rSCAN predicts that CaPd2As2 (calcium palladium arsenide) in I4/mmm (-3% biaxial strain in the (001) plane) has a D(E) averaged from about 0.2 eV below to about 0.2 eV above E_F of 0.407 states/eV per atom and an average in-plane stress (tensile positive) of -3.760 GPa.
PBEsol+D3(BJ) predicts that intermetallic AuAg3In2 in P-6m2 (+1.2% biaxial strain in the (0001) plane) has a D(E) averaged from about 0.2 eV below to about 0.2 eV above E_F of 0.225 states/eV per atom.
DFT (PBEsol) predicts that intermetallic Hf2NiCu in Amm2 (+1.6% biaxial strain in the (010) plane) (remark: doubtful: the average over energy may be far from the value at the Fermi level itself, and can even change the other way) has a D(E) averaged from about 0.2 eV below to about 0.2 eV above E_F of 0.979 states/eV per atom.
DFT (PBEsol) gives CuCrTe2 (copper chromium telluride) in P-4m2 (+1% uniaxial strain along [100]) a D(E) averaged from about 0.2 eV below to about 0.2 eV above E_F of 0.486 states/eV per atom, a spin polarization near E_F of 99.59 %, a largest on-site spin moment of 3.150 μ_B, an energy relative to the unstrained structure of 0.254 meV/atom and a uniaxial stress (+ tensile, − compressive) of 0.351 GPa.
vdW-DF2 gives BaNiS2 (barium nickel sulfide) in P4/nmm (-2% uniaxial strain along [110]) (remark: doubtful) a D(E) averaged from about 0.2 eV below to about 0.2 eV above E_F of 0.611 states/eV per atom.
LAK predicts that ordered In0.5Ga0.5As0.5Sb0.5 in R3m (-4.5% biaxial strain in the (0001) plane) has a D(E) averaged from about 0.2 eV below to about 0.2 eV above E_F of 0.107 states/eV per atom.
RPBE predicts that Pt3PdGe4 (platinum palladium germanide) in Pm (-1% uniaxial strain along [010]) has a D(E) averaged from about 0.2 eV below to about 0.2 eV above E_F of 0.258 states/eV per atom.
revPBE gives SbVO4 in Cmmm (on the lattice of SbNbO4) a D(E) averaged from about 0.2 eV below to about 0.2 eV above E_F of 0.571 states/eV per atom, a spin polarization near E_F of 66.77 % and a largest on-site spin moment of 1.343 μ_B.